{"compound": "MoGaO4", "space_group": "Cmmm", "method": "MACE-MPA-0 (machine-learned potential)", "remark": "doubtful: it relaxed to a cell whose proportions differ from the given one's by over 8%", "volume [Å³/atom]": 11.1}